Computed values

PBEsol predicts that MgCu3O4 [Pm-3m] has a D(E) averaged from about 0.4 eV below to about 0.4 eV above EF of 0.527 states/eV per atom, a modulus of rigidity (Hill average) of 64.05 GPa, an E_VRH of 173.1 GPa, a frequency of the highest optical mode at Γ in the computed cell of 497.6 cm^-1, a ν (Hill average) of 0.352 and a longitudinal sound velocity vl (polycrystalline) of 6.649 km/s.
r²SCAN predicts that Ir4AgRh2 [Amm2] has a D(E) averaged from about 0.4 eV below to about 0.4 eV above EF of 1.114 states/eV per atom and an alloy formation enthalpy from the I4/mmm parent compounds Ir4Rh3 and Ir4Ag3 of 117.6 meV per atom.
r²SCAN gives a substitutional Pd impurity at the Ni site in NiPtFe2N [P4/mmm] (1 in 6) a D(E) averaged from about 0.4 eV below to about 0.4 eV above EF of 0.573 states/eV per atom, an electron spin polarization in an energy window around EF of -66.12 %, a total magnetization of the cell of 39.87 μB and a largest single-site spin moment (m_max) of 2.902 μB.
PBEsol gives a substitutional Al impurity at the Sn site in SnGa2Ti5 [Fmmm] (1 in 4) a D(E) averaged from about 0.4 eV below to about 0.4 eV above EF of 1.250 states/eV per atom.
EV93 gives Al3CuCo3Ag [P4mm] a D(E) averaged from about 0.4 eV below to about 0.4 eV above EF of 0.678 states/eV per atom, an electron spin polarization in an energy window around EF of -54.35 % and a largest single-site spin moment (m_max) of 1.745 μB.
r²SCAN predicts that a substitutional Cl impurity at the O site in plutonium oxyfluoride (PuOF) [P4/nmm] (1 in 8) (remark: doubtful) has a D(E) averaged from about 0.4 eV below to about 0.4 eV above EF of 0.431 states/eV per atom and an electron spin polarization in an energy window around EF of 100 %.
r²SCAN predicts that PdV6Sb [Pm-3] has a D(E) averaged from about 0.4 eV below to about 0.4 eV above EF of 1.044 states/eV per atom, an electron spin polarization in an energy window around EF of -1.01 % and a largest single-site spin moment (m_max) of 0.443 μB.
PBEsol predicts that NiPt2Fe9 [P4/mmm] has a D(E) averaged from about 0.4 eV below to about 0.4 eV above EF of 1.195 states/eV per atom, an electron spin polarization in an energy window around EF of -29.56 % and a largest single-site spin moment (m_max) of 2.682 μB.
r2SCAN+rVV10 predicts that a neutral Fe vacancy in YFe2BSi [I4mm] (25-atom cell) has a D(E) averaged from about 0.4 eV below to about 0.4 eV above EF of 0.544 states/eV per atom, an electron spin polarization in an energy window around EF of -10.60 %, a total magnetization of the cell of 16.75 μB and a largest single-site spin moment (m_max) of 2.253 μB.
PBEsol predicts that a substitutional Zn impurity at the In site in InCuPdRh [F-43m] (25% Zn) (remark: doubtful) has a D(E) averaged from about 0.4 eV below to about 0.4 eV above EF of 0.554 states/eV per atom.
PBEsol gives Ni substituting for Fe (next to 3 Fe and 5 Si) in Fe11Si5 [Pm-3m] (1 in 22) a D(E) averaged from about 0.4 eV below to about 0.4 eV above EF of 0.742 states/eV per atom, an electron spin polarization in an energy window around EF of 30.14 %, a total magnetization of the cell of 26.24 μB and a largest single-site spin moment (m_max) of 2.605 μB.
LDA predicts that Zn2Sn2PBi3 [C2] has a D(E) averaged from about 0.4 eV below to about 0.4 eV above EF of 0.120 states/eV per atom.
r²SCAN predicts that Sn2InTe4 [I-42d] has a D(E) averaged from about 0.4 eV below to about 0.4 eV above EF of 0.319 states/eV per atom.
PBEsol predicts that MgCdPt4Ga2 [Cmmm] has a D(E) averaged from about 0.4 eV below to about 0.4 eV above EF of 0.266 states/eV per atom and a frequency of the highest optical mode at Γ in the computed cell of 308.0 cm^-1.
r²SCAN gives a substitutional F impurity at the C site in GaHf4GeC2 [P-6m2] (1 in 8) a D(E) averaged from about 0.4 eV below to about 0.4 eV above EF of 0.331 states/eV per atom.
r2SCAN+rVV10 predicts that a neutral In-on-Y antisite (next to 6 In, 3 Pd and 5 Rh) in Y2Rh3PdIn2 [P3m1] (32-atom cell) has a D(E) averaged from about 0.4 eV below to about 0.4 eV above EF of 0.558 states/eV per atom.